DFT results

TaN (space group #189), zinc substituting for nitrogen (Zn_N) | optB86b-vdW on r2SCAN geometries (remark: not checked against measurements; may not be converged with the cell's size) | solution energy (against bulk Zn and N2): 7.99 eV
ZrSi2 (space group #63), zinc interstitial defect (Zn_i) | RPBE on r2SCAN geometries (remark: not checked against measurements) | solution energy (against bulk Zn): 2.17 eV
TaB2 (space group P6/mmm), Ti on Ta's site | PBEsol on r2SCAN geometries (remark: not checked against measurements) | solution energy (against bulk Ti and bulk Ta): -1.59 eV
NbAl3 (space group I4/mmm), La on Nb's site, rich limits set by the pure elements or spontaneous vacancies, ignoring other compounds | RPBE on r2SCAN geometries (remark: not checked against measurements) | solution energy (Nb-rich, La from bulk La): 2.70 eV | solution energy (Al-rich, La from bulk La): 1.02 eV
IrSi (space group #62), tantalum interstitial defect (Ta_i) | RPBE on r2SCAN geometries (remark: not checked against measurements; it pushes an atom of Ir off its site) | solution energy (against bulk Ta): 1.89 eV
TiTaN2 (space group #141), F bound to the N vacancy, F adjacent to 3 Ta, 3 Ti, 12 N (vacancy creation included, F from HF → H2 release, removed N to the pure element) | RPBE on rescaled r2SCAN geometries (remark: not checked against measurements; the real crystal is probably full of vacancies, unlike this ideal one) | solution energy (without zero-point energy): 2.36 eV | solution energy (with zero-point energy from r2SCAN): 2.29 eV
amorphous Al2O3 with one added Mn atom, charge state q = 0, lowest-energy site per supercell, averaged over supercells | r2SCAN (remark: not checked against measurements; a learned potential made the glass; an electronic state is unsure) | solution energy (against bulk Mn): 2.46 eV | solution energy (against a free Mn atom): -0.76 eV
CoSi2 (space group #225), osmium substituting for silicon (Os_Si) | RPBE on r2SCAN geometries (remark: not checked against measurements) | solution energy (against bulk Os and bulk Si): 0.93 eV
Ta2O5 glass, one Ne atom, most stable site in a single supercell, center 2.38 Å from the nearest unperturbed host atom, shortest guest–host distance d(Ne–O) = 2.49 Å | r2SCAN on r2SCAN+rVV10 geometries (remark: not checked against measurements; a learned potential made the glass) | solution energy (from the free gas, negative if bound): 0.15 eV
V2N (space group P-31m), Ga on N's site, the lowest of the inequivalent sites, rich limits set by the pure elements or spontaneous vacancies, ignoring other compounds | optB86b-vdW on r2SCAN geometries (remark: not checked against measurements) | solution energy (V-rich, Ga from bulk Ga): 3.56 eV | solution energy (N-rich, Ga from bulk Ga): 6.84 eV
ScAl (space group Pm-3m), Re on Al's site | optB86b-vdW on r2SCAN geometries (remark: not checked against measurements) | solution energy (against bulk Re and bulk Al): -0.11 eV
IrO2 (space group #136), tin substituting for iridium (Sn_Ir), Δμ_i ≤ 0 and vacancy E_f ≥ 0 as the only bounds on the rich limits, no limits from other compounds | r2SCAN (remark: not checked against measurements) | solution energy (Ir-rich, Sn from bulk Sn): -2.22 eV | solution energy (O-rich, Sn from bulk Sn): -5.08 eV
Ti2AlC (space group #194), beryllium interstitial defect (Be_i) | r2SCAN (remark: not checked against measurements) | solution energy (against bulk Be): 0.32 eV
TiB2 (space group P6/mmm), Mg on Ti's site, rich limits set by the pure elements or spontaneous vacancies, ignoring other compounds | r2SCAN (remark: not checked against measurements; may not be converged with the cell's size) | solution energy (Ti-rich, Mg from bulk Mg): 3.10 eV | solution energy (B-rich, Mg from bulk Mg): -0.26 eV
single interstitial V atom in a-ZrB2, inserted into the largest voids, then relaxed, average over sites | RPBE on r2SCAN geometries (remark: not checked against measurements; a learned potential made the glass) | solution energy (against bulk V): 0.20 eV
Ti2N (space group #136), zirconium substituting for titanium (Zr_Ti) | r2SCAN (remark: not checked against measurements) | solution energy (against bulk Zr and bulk Ti): 0.60 eV
TaSi2 (space group #180), rhenium substituting for tantalum (Re_Ta), Δμ_i ≤ 0 and vacancy E_f ≥ 0 as the only bounds on the rich limits, no limits from other compounds | r2SCAN (remark: not checked against measurements) | solution energy (Ta-rich, Re from bulk Re): 0.82 eV | solution energy (Si-rich, Re from bulk Re): -0.56 eV
TiSi2 (space group #63), germanium substituting for titanium (Ge_Ti), Δμ_i ≤ 0 and vacancy E_f ≥ 0 as the only bounds on the rich limits, no limits from other compounds | r2SCAN (remark: not checked against measurements) | solution energy (Ti-rich, Ge from bulk Ge): 5.08 eV | solution energy (Si-rich, Ge from bulk Ge): 3.66 eV
amorphous Ru72B28 with one added Mg atom, inserted into the largest voids, then relaxed, average over sites | r2SCAN (remark: not checked against measurements; a learned potential made the glass) | solution energy (against bulk Mg): 0.72 eV
ZrC (space group #225), boron interstitial defect (B_i), most favorable B site, 3 C + 1 Zr coordination, μ_B = μ(α-rhombohedral B) | r2SCAN+rVV10 on rescaled r2SCAN geometries (remark: not checked against measurements) | solution energy (without zero-point energy): 2.56 eV
Ti2AlN (space group #194), beryllium substituting for nitrogen (Be_N) | PBEsol on r2SCAN geometries (remark: not checked against measurements) | solution energy (against bulk Be and N2): 5.82 eV
Al (space group Fm-3m), S trapped at a vacancy, S next to 9 Al, including the vacancy's formation, S taken from H2S with release of H2 | RPBE on rescaled r2SCAN geometries (remark: not checked against measurements) | solution energy (without zero-point energy): 1.03 eV | solution energy (with zero-point energy from r2SCAN): 0.93 eV
Mo2C (space group #60), fluorine interstitial defect (F_i), most favorable position, F surrounded by 3 Mo and 1 C atoms, supplied by HF decomposition with H2 evolution | r2SCAN (remark: not checked against measurements) | solution energy (without zero-point energy): 3.12 eV | solution energy (with zero-point energy): 3.06 eV
HfN (space group #225), Br bound to the Hf vacancy, Br coordinated by 6 N and 4 Hf, vacancy formation energy included, Br referenced to Br2 gas and removed Hf to elemental Hf | r2SCAN (remark: not checked against measurements) | solution energy (without zero-point energy): 6.30 eV | solution energy (with zero-point energy): 6.33 eV